Q: What does LAK + Boltzmann transport with a constant relaxation time give for the hafnium antimonide Hf₃Sb (I4̄, No. 82) (r2SCAN structure) (remark: the same calculation in r2SCAN missed its lab check on Hall coefficients for a constant mean free path; so anisotropic that a polycrystal's value can lie far from the mean)?
A: The ordinary weak-field Hall coefficient at 295 K (negative if electron-like) (field along a) is -16.8 ×10⁻¹⁰ m³/C, the ordinary weak-field Hall coefficient at 295 K (negative if electron-like) (field along c) is -5.93 ×10⁻¹⁰ m³/C and the ordinary weak-field Hall coefficient at 295 K (negative if electron-like) (averaged over directions) is -13.2 ×10⁻¹⁰ m³/C.